Computed values

We ran DD-PBE0 on HSE06 geometries on a substitutional N impurity at the O site next to a substitutional N impurity at the O site in monoclinic HfO$_2$ (P2$_1$/c, No. 14) (charge +1, spin 1/2, on the O site with 3 Hf at a mean 2.08 Å and the O site with 3 Hf at a mean 2.08 Å, about C1 symmetry, nucleus: Hf with 6 O at 2.06 to 2.27 Å and 1 N at 2.20 Å, 3.01 Å from the atom with the most spin) (remark: the isotropic part lacks core polarization) and found that its ¹⁷⁷Hf Fermi contact hyperfine interaction is 89.3 MHz and its axial hyperfine constant b of hafnium-177 with A∥ = a + 2b is 5.77 MHz.
We ran HSE on a substitutional C impurity at the O site in HfO$_4$Zr (Pc, No. 7) (polar orthorhombic phase, Hf and Zr in alternate (001) planes, charge -1, spin 1/2, on the O site with 2 Hf and 2 Zr at a mean 2.19 Å, about C1 symmetry, nucleus: Hf with 7 O at 2.04 to 2.25 Å, 4.23 Å from the atom with the most spin) (remark: this charge is never the stable one; the isotropic part lacks core polarization) and found that its ¹⁷⁷Hf Fermi contact hyperfine interaction is 9.82 MHz and its axial hyperfine constant b of hafnium-177 with A∥ = a + 2b is 0.61 MHz.
When a Si-on-Hf antisite defect in zircon-type HfO$_4$Si (charge +1, spin 1/2, about C1 symmetry, nucleus: Hf with 8 O at 2.06 to 2.52 Å, 2.15 Å from the atom with the most spin) is calculated with PBEsol on HSE06 geometries (remark: a lower, rearranged state exists; the isotropic part lacks core polarization), the ¹⁷⁷Hf Fermi contact hyperfine interaction is -10.7 MHz and the axial hyperfine constant b of hafnium-177 with A∥ = a + 2b is 0.05 MHz.